| compound | space group | functional | result |
|---|---|---|---|
| Sn<sub>8</sub>PbSi | I-4, no. 82 | HSE06 | formation energy 0.08 eV/atom |
| Li<sub>2</sub>ZnSiS<sub>4</sub> | Pmn2<sub>1</sub>, no. 31 | PBEsol | elastic Debye temperature 343.4 K |